DFT results

Ga9NAs8 (P31m), neutral H in an interstitial position, 36-atom supercell; r2SCAN+D4 (remark: doubtful: the moment doesn't fit the electron count, so bands are partly filled on this k-mesh); total spin magnetic moment of the cell 0.875 Bohr magnetons; largest atomic spin magnetic moment 0.116 Bohr magnetons
Co21Ga2B6 (Fm-3m), Ir incorporated on the Co sublattice (next to 2 B), on 1 of 21 sublattice sites; PBEsol (remark: doubtful); total spin magnetic moment of the cell 18.1 Bohr magnetons
LaYO3 (lanthanum yttriate) (R-3), Zr incorporated on the Y sublattice, on 1 of 6 sublattice sites; r2SCAN; total spin magnetic moment of the cell 1 Bohr magnetons; largest atomic spin magnetic moment 0.136 Bohr magnetons
Sr3GeN3 (R-3), P substituting for Ge, 1 in 6; r2SCAN; total spin magnetic moment of the cell 1 Bohr magnetons; largest atomic spin magnetic moment 0.016 Bohr magnetons
Sc5In3N8 (Fmm2), neutral N interstitial, 48-atom supercell; r2SCAN; total spin magnetic moment of the cell 1 Bohr magnetons; largest atomic spin magnetic moment 0.209 Bohr magnetons
SnSi3O8 (C2), neutral Si vacancy (site 1 of 2), 24-atom supercell; PBEsol; total spin magnetic moment of the cell 4 Bohr magnetons; largest atomic spin magnetic moment 0.755 Bohr magnetons
C40 chromium disilicide (P6_222), Cd incorporated on the Si sublattice, 16.7% Cd doping; PBEsol (remark: doubtful: the moment doesn't fit the electron count, so bands are partly filled on this k-mesh); total spin magnetic moment of the cell 0.603 Bohr magnetons; largest atomic spin magnetic moment 0.232 Bohr magnetons
Sr2Ti3O8 (C2/m), Sc incorporated on the Ti sublattice (site 2 of 2), on 1 of 6 sublattice sites; r2SCAN+D3(BJ)-ATM; total spin magnetic moment of the cell 1 Bohr magnetons; largest atomic spin magnetic moment 0.203 Bohr magnetons
BaSi2 (P4332), Re substituting for Si, 1 in 16; PBEsol (remark: doubtful: the moment doesn't fit the electron count, so bands are partly filled on this k-mesh); total spin magnetic moment of the cell 0.524 Bohr magnetons; largest atomic spin magnetic moment 0.141 Bohr magnetons
RbNaPtF6 (P312), neutral Rb interstitial, 27-atom supercell; r2SCAN; total spin magnetic moment of the cell 1 Bohr magnetons; largest atomic spin magnetic moment 0.222 Bohr magnetons
LiNbO3-type zinc metatitanate, Ir incorporated on the Zn sublattice, on 1 of 8 sublattice sites; PBEsol; total spin magnetic moment of the cell 0.917 Bohr magnetons; largest atomic spin magnetic moment 0.101 Bohr magnetons
RbScO2 (I-42d), Ti substituting for Sc, 1 in 8; r2SCAN; total spin magnetic moment of the cell 1 Bohr magnetons; largest atomic spin magnetic moment 0.533 Bohr magnetons
WCl3Br (C2/m), Te incorporated on the Br sublattice, on 1 of 6 sublattice sites; rVV10 (remark: doubtful); total spin magnetic moment of the cell 0.169 Bohr magnetons; largest atomic spin magnetic moment 0.018 Bohr magnetons
MgFePO5 (P1), neutral Fe vacancy, 32-atom supercell; LDA; total spin magnetic moment of the cell 4 Bohr magnetons; largest atomic spin magnetic moment 3.148 Bohr magnetons
CoBiAsO5 (P-1), neutral Co-on-As antisite, 32-atom cell; r2SCAN; total spin magnetic moment of the cell 18 Bohr magnetons; largest atomic spin magnetic moment 2.931 Bohr magnetons
MgCd3Se2Te2 (Amm2), Bi substituting for Se, 1 in 8; r2SCAN+D4; total spin magnetic moment of the cell 1 Bohr magnetons; largest atomic spin magnetic moment 0.303 Bohr magnetons